Computed values

crystal & space group & system & functional & remark & γ_surf [J m⁻²] & measured \\
\hline
L11 NiCu & - & (11-20) slab, d_slab = 7.4 Å & MEAM (force field) & - & 1.65 & - \\
InGaN2 & P3m1 & (11-20) surface, 8.5 Å film & PET-OMAD-S+D3(BJ) (machine-learned potential) & - & 1.75 & - \\
hcp Co & P63/mmc & (0001) surface, 17.8 Å film & SevenNet-0 (machine-learned potential) & - & 1.82 & Co (β (HCP), P63/mmc): mean surface energy 2.1 J/m² \\
CrFeCoSi & F-43m & (110) slab, d_slab = 8.0 Å & revPBE & doubtful: it includes the strain energy of another functional's geometry & 2.23 & - \\
B1 GdN & - & (001) slab, d_slab = 15.0 Å & PBE & - & 0.86 & - \\
Rh2O3(II)-type Al2O3 & - & (010) slab, d_slab = 9.6 Å & optB88-vdW & doubtful: it includes the strain energy of another functional's geometry & 2.36 & Al2O3 (phase not stated): mean surface energy 0.905 J/m² (polycrystal) \\
MgCd2C3N6 & C2/m & (010) surface, 10.3 Å film & r2SCAN & - & 0.61 & - \\
AuAg2 & P-3m1 & (10-11) slab, d_slab = 4.8 Å & PBE & - & 0.69 & - \\
ullmannite-type PdSbTe & - & (001) slab, d_slab = 6.6 Å & PET-OMat-S (machine-learned potential) & - & 0.39 & - \\
CaPbB4C4 & I422 & (100) slab, d_slab = 5.4 Å & MACE-MPA-0 (machine-learned potential) & - & 2.15 & - \\
CaCuAlSb2 & P3m1 & (11-20) slab, d_slab = 8.8 Å & PBEsol & - & 0.55 & - \\
GaAlAs2 & Pmn21 & (100) surface, 6.1 Å film & LDA & doubtful: it includes the strain energy of another functional's geometry & 0.83 & - \\
PdNiSi2 & Pmn21 & (100) slab, d_slab = 6.8 Å & PET-OMat-S (machine-learned potential) & - & 1.35 & - \\
GeZrO4 & Cmmm & (100) slab, d_slab = 6.6 Å & PBEsol & doubtful: it includes the strain energy of another functional's geometry & 0.75 & - \\
Hf4Al2CN & P-3m1 & (11-20) slab, d_slab = 4.8 Å & PBE & doubtful: it includes the strain energy of another functional's geometry & 2.19 & - \\
V & Im-3m & (110) slab, d_slab = 10.5 Å & r2SCAN & - & 2.64 & V (bcc, Im-3m): mean surface energy 2.5 J/m² \\
Bi2O2S & I4/mmm & (100) surface, 5.7 Å film & PBEsol & - & 0.90 & - \\
ZrSiO4 & I-4m2 & (100) slab, d_slab = 3.7 Å & r2SCAN & doubtful: it includes the strain energy of another functional's geometry & 0.78 & - \\
ordered Ti0.5Zr0.5N & P4/mmm & (110) slab, d_slab = 8.8 Å & optB88-vdW & doubtful: it includes the strain energy of another functional's geometry & 1.59 & - \\
ordered Si1.5Ge0.5C & I-4m2 & (100) slab, d_slab = 8.2 Å & PBEsol & - & 1.34 & - \\
AgAl3 & C2/m & (001) slab, d_slab = 4.8 Å & PET-OMAD-S (machine-learned potential) & - & 0.85 & - \\
CeCu2SiGe & I4mm & (100) slab, d_slab = 4.1 Å & r2SCAN & doubtful: the cell isn't fully relaxed & 1.49 & - \\
AlIn5As6 & Cm & (010) slab, d_slab = 19.2 Å & PET-OMAD-S (machine-learned potential) & - & 0.52 & - \\
CrAu4 & I4/m & (110) surface, 13.8 Å film & LDA & doubtful: it includes the strain energy of another functional's geometry & 1.57 & - \\
LiAlO2 & P41212 & (001) slab, d_slab = 7.9 Å & PBE & - & 1.55 & - \\
FePd & R-3m & (10-10) slab, d_slab = 4.7 Å & MEAM (force field) & - & 1.95 & - \\
HfVSi4 & Amm2 & (010) slab, d_slab = 3.6 Å & PET-OMat-S (machine-learned potential) & - & 1.84 & - \\
TiTaSi4 & F222 & (110) slab, d_slab = 8.3 Å & LDA & doubtful: it includes the strain energy of another functional's geometry & 2.89 & - \\
zinc-blende GaSb & F-43m & (110) surface, 13.0 Å film & PBEsol & - & 0.57 & - \\
TiMo & Cmmm & (100) slab, d_slab = 6.3 Å & PBEsol & - & 2.81 & - \\
NiAg3 & Pm-3m & (111) slab, d_slab = 6.9 Å & PBE & - & 0.88 & - \\
TiNbSi2 & Immm & (010) slab, d_slab = 6.8 Å & PBE & - & 1.30 & - \\